First-principles data

[PBEsol+DMFT] CoCuP [#216], at the lattice parameters of CoCuAs: largest long-lived d-shell local moment in the paramagnetic state = 0.422 μ_B, largest unscreened (instantaneous) d-shell local moment = 1.505 μ_B, m*/m_band = 1.588
[PBEsol+DMFT] VTiNbS6 [#146]: largest long-lived d-shell local moment in the paramagnetic state = 0.953 μ_B, largest unscreened (instantaneous) d-shell local moment = 1.968 μ_B, m*/m_band = 1.665
[PBEsol+DMFT] MgMoN2 [R-3m], on the lattice of MgTiN2: largest long-lived d-shell local moment in the paramagnetic state = 0.169 μ_B, largest unscreened (instantaneous) d-shell local moment = 1.717 μ_B, m*/m_band = 1.173
[PBEsol+DMFT] MnAu2Ag6 [P-1], +2% uniaxial strain along [100], other dimensions held: largest long-lived d-shell local moment in the paramagnetic state = 3.855 μ_B, largest unscreened (instantaneous) d-shell local moment = 3.927 μ_B
[PBEsol+DMFT] FeNi5 [#123], +2% (001) biaxial strain: largest long-lived d-shell local moment in the paramagnetic state = 2.272 μ_B, largest unscreened (instantaneous) d-shell local moment = 2.623 μ_B
[PBEsol+DMFT] MnAlSi [P4/nmm]: largest long-lived d-shell local moment in the paramagnetic state = 1.444 μ_B, largest unscreened (instantaneous) d-shell local moment = 2.274 μ_B
[PBEsol+DMFT] Hf2CrIr2CuGa2 [#115]: largest long-lived d-shell local moment in the paramagnetic state = 1.900 μ_B, largest unscreened (instantaneous) d-shell local moment = 2.603 μ_B, m*/m_band = 2.950
[PBEsol+DMFT] Sr2CoN2O8 [#12], pressure: 4 GPa: largest long-lived d-shell local moment in the paramagnetic state = 2.821 μ_B, largest unscreened (instantaneous) d-shell local moment = 2.859 μ_B
[PBEsol+DMFT] LaNiO3 [#167], +1.5% (0001) biaxial strain: largest long-lived d-shell local moment in the paramagnetic state = 0.578 μ_B, largest unscreened (instantaneous) d-shell local moment = 1.357 μ_B, m*/m_band = 2.766
[PBEsol+DMFT] CrPt6P [#123]: largest long-lived d-shell local moment in the paramagnetic state = 3.883 μ_B, largest unscreened (instantaneous) d-shell local moment = 4.042 μ_B
[PBEsol+DMFT] Ni2Se [#63]: largest long-lived d-shell local moment in the paramagnetic state = 0.167 μ_B, largest unscreened (instantaneous) d-shell local moment = 1.038 μ_B, m*/m_band = 1.574
[PBEsol+DMFT] CdV2Se4 [C2/m]: largest long-lived d-shell local moment in the paramagnetic state = 0.931 μ_B, largest unscreened (instantaneous) d-shell local moment = 2.034 μ_B, m*/m_band = 2.075